When Sn_In in cubic Sr6In2NF in No. 225 (1 in 8) is calculated with r2SCAN, the substitutional energy is -1.05 eV.
When RuIrCo4 in Amm2 is calculated with r2SCAN, the net magnetic moment μ is 1.19 μB/atom.
We ran HSE06 on tetragonal AgSb3Te4 in No. 139 and found that its calculated band gap E_g is 0.00 eV.
We ran rVV10 on Sb substituting for S (site 2 of 7) in Ta3WS7Se in Cm (1 in 21) and found that its density of states within about 0.4 eV of the Fermi energy is 0.528 states/eV per atom.
We ran HSE06@PBE on the (100) surface of matlockite-type BaFI in P4/nmm (9.2 Å film) and found that its CBM depth below vacuum is 1.27 eV.
When the (101) face of tetragonal HfTa5Mo4 in No. 123 (6.3 Å film) is calculated with HISS, the E_vac − E_F is 3.76 eV.
When the (11-20) surface of La3As2S in P-3m1 (12.8 Å film) is calculated with r2SCAN+SOC (remark: doubtful: it includes the strain energy of another functional's geometry), the specific surface energy is 1.19 J m-2.
When B_C (next to 3 Ti and 3 W) in rhombohedral Zr2WTi2C5 in No. 160 (1 in 20) is calculated with SOGGA, the substitutional energy is -0.16 eV.
When Al_Sn in trigonal HfSnTe4 in No. 156 (1 in 4) is calculated with r2SCAN+rVV10 (remark: doubtful: it includes the strain energy of another functional's geometry), the substitutional energy is -0.53 eV.
We ran PET-OMat-S (machine-learned potential) on the (110) face of tetragonal NbWO4 in No. 109 (9.8 Å film) and found that its specific surface energy is 1.03 J m-2.
We ran PBEsol on In_Mo (site 1 of 2) in β-magnesium molybdate (1 in 4) (remark: doubtful) and found that its maximum local spin moment is 0.753 μ_B.
When the (110) face of monoclinic Ag4Al3 in No. 12 (8.3 Å film) is calculated with OFR2, the E_vac − E_F is 4.22 eV.
When Fe substituting for Rh in RhInBi in F-43m (1 in 8) is calculated with PBEsol, the density of states within about 0.4 eV of the Fermi energy is 0.512 states/eV per atom, the electron spin polarization in an energy window around E_F is -14.96 %, the net μ_spin per cell is 1.86 μ_B and the maximum local spin moment is 2.113 μ_B.
We ran PET-OMAD-S (machine-learned potential) on monoclinic Ge3Si2C in No. 8 and found that its enthalpy of formation is 0.23 eV atom⁻¹.
We ran PBEsol+SOC on Cr substituting for Ta (6-fold site) in TaN in P-62m (16.7% Cr) and found that its density of states within about 0.4 eV of the Fermi energy is 0.348 states/eV per atom, its net μ_spin per cell is 1.249 μ_B, its maximum local spin moment is 1.419 μ_B and its largest absolute orbital contribution to an atom's magnetic moment is 0.033 μ_B.
When BaMgAsH in P4/nmm is calculated with PBEsol, the atomic volume is 22.4 Å³/atom.
We ran TASK on Cr_Li (3-fold site) in orthorhombic lithium oxide in No. 62 (1 in 32) and found that its net μ_spin per cell is 5 μ_B and its maximum local spin moment is 4.506 μ_B.
We ran HSE06 on Bi_Ge in orthorhombic HfTi2GeO8 in No. 25 (1 in 4) (remark: doubtful: it includes the strain energy of another functional's geometry) and found that its substitutional energy is 3.54 eV.
When the (100) face of orthorhombic HfSi2C3 in No. 44 (8.0 Å film) is calculated with HISS, the CBM depth below vacuum is 3.12 eV.
When C_S (site 2 of 2) in monoclinic HfZr3S6 in No. 12 (1 in 18) is calculated with GFN1-xTB (tight binding) (remark: doubtful: the cells may differ in a second way, such as a distortion that only some of them made, so their differences needn't come from the stated change), the density of states within about 0.4 eV of the Fermi energy is 1.780 states/eV per atom.
When Ni3Sn4 in P-1 is calculated with r2SCAN+rVV10, the density of states within about 0.4 eV of the Fermi energy is 0.405 states/eV per atom.
We ran HSE06 on Mo_Ta (next to 6 Ir, 5 Si and 4 Ta) in monoclinic ZrTa3Ir4Si4 in No. 6 (1 in 6) (remark: doubtful: it includes the strain energy of another functional's geometry) and found that its substitutional energy is 1.00 eV.
When the (110) face of tetragonal TiIr2In in No. 123 (8.4 Å film) is calculated with HSE06, the calculated band gap E_g is 0.00 eV.
We ran HSE06 on Ti4TaNbP2 in Amm2 and found that its B_0 is 187 GPa.
We ran WC on Co2ZrGe2 in Fmmm and found that its density of states within about 0.4 eV of the Fermi energy is 0.719 states/eV per atom.
We ran PBEsol on a neutral S vacancy (next to 3 Co and 1 Mg) in MgZnCo4S8 in F-43m (28-atom cell, from the pure elements) and found that its energy of formation is 2.14 eV.
When CaAuAs in P31m is calculated with PBEsol, the density of states within about 0.4 eV of the Fermi energy is 0.139 states/eV per atom.
When Sc_La in tetragonal Mg2LaPd2 in No. 139 (1 in 5) is calculated with PBEsol, the unit-cell edge length a is 4.055 angstrom, the lattice constant c is 12.44 angstrom, the ⟨d_NN⟩ (dopant site, 8-fold coordination) is 3.061 angstrom and the relative change in volume per atom is -2.385 %.
We ran TM on the (010) face of monoclinic TaV2N in No. 12 (4.4 Å film) and found that its density of states within about 0.2 eV of the Fermi energy is 1.030 states/eV per atom.
When a neutral Pt vacancy (4-fold site) in LaPt4Zn2Al in R-3m (32-atom cell) is calculated with HSEsol, the density of states within about 0.4 eV of the Fermi energy is 0.355 states/eV per atom.
When the (010) face of double perovskite Ca2FeOsO6 (8.3 Å film) is calculated with HSE06 (remark: doubtful), the maximum local spin moment is 4.177 μ_B.
We ran PBEsol on hexagonal Ta2Mn3Ni in No. 194 and found that its B_0 is 274 GPa.